DFT results

* orthorhombic CsKCa2Sb2 [No. 47]: GGA-PBEsol crystallographic density Dx 3.107 g cm⁻³, average nearest-neighbor distance 3.311 Å, cell length a 4.289 Å, unit-cell parameter b 6.789 Å, unit-cell parameter c 9.097 Å, Sb-site bond distance averaged over the first neighbor shell 3.180 Å
* monoclinic IrAgCu4 [No. 6]: GGA-PBEsol crystallographic density Dx 12.04 g cm⁻³, average nearest-neighbor distance 2.547 Å, cell length a 4.449 Å, unit-cell parameter b 2.677 Å, unit-cell parameter c 6.441 Å, β angle of the conventional unit cell 94.89 °
* rock-salt CsCl [Fm-3m]: GGA-PBE crystallographic density Dx 3.157 g cm⁻³, average nearest-neighbor distance 3.538 Å, cell length a 7.076 Å, avg. NN distance at the Cs site (6 neighbors) 3.538 Å; vs experiment: density = 3.23 g/cm³ (halite type, high-temperature phase), a = 7.034 Å (rock-salt)
* NaKHgTe2 [P-4m2]: GGA-PBEsol crystallographic density Dx 4.723 g cm⁻³, average nearest-neighbor distance 3.070 Å, cell length a 5.131 Å, unit-cell parameter c 6.915 Å, avg. NN distance at the K site (8 neighbors) 3.455 Å
* orthorhombic WSb2 [No. 58]: GGA-PBEsol crystallographic density Dx 10.49 g cm⁻³, average nearest-neighbor distance 2.743 Å, cell length a 6.441 Å, unit-cell parameter b 6.985 Å, unit-cell parameter c 3.008 Å, avg. NN distance at the W site (6 neighbors) 2.753 Å
* Cr3NiPb4 [P-3m1]: r²SCAN crystallographic density Dx 9.673 g cm⁻³, average nearest-neighbor distance 2.753 Å, cell length a 4.306 Å, unit-cell parameter c 11.16 Å, avg. NN distance at the Pb site (6 neighbors) 2.853 Å
* RbZnScN2 [P-4m2]: GGA-PBE crystallographic density Dx 3.818 g cm⁻³, average nearest-neighbor distance 2.317 Å, cell length a 3.843 Å, unit-cell parameter c 6.590 Å, avg. NN distance at the Zn site (4 neighbors) 2.134 Å
* GaScN2 [P-6m2]: GGA-PBEsol crystallographic density Dx 4.878 g cm⁻³, average nearest-neighbor distance 2.043 Å, cell length a 3.538 Å, unit-cell parameter c 4.480 Å, avg. NN distance at the Sc site (3 neighbors) 2.043 Å
* Cd4S3Se [R3m]: GGA-PBE crystallographic density Dx 4.805 g cm⁻³, average nearest-neighbor distance 2.581 Å, cell length a 4.240 Å, unit-cell parameter c 41.60 Å, avg. NN distance at the Cd site (4 neighbors) 2.598 Å
* tetragonal SrPI [No. 107]: GGA-PBEsol crystallographic density Dx 4.116 g cm⁻³, average nearest-neighbor distance 2.752 Å, cell length a 4.226 Å, unit-cell parameter c 11.09 Å, I-site bond distance averaged over the first neighbor shell 2.604 Å
* trigonal MgGe2SnTe5 [No. 156]: rev-vdW-DF2 crystallographic density Dx 6.001 g cm⁻³, average nearest-neighbor distance 2.935 Å, cell length a 4.258 Å, unit-cell parameter c 16.33 Å, avg. NN distance at the Mg site (3 neighbors) 2.836 Å
* trigonal ordered In0.5Ga0.5N [No. 156]: GGA-PBEsol crystallographic density Dx 6.586 g cm⁻³, average nearest-neighbor distance 1.993 Å, cell length a 3.354 Å, unit-cell parameter c 5.501 Å, Ga-site bond distance averaged over the first neighbor shell 1.923 Å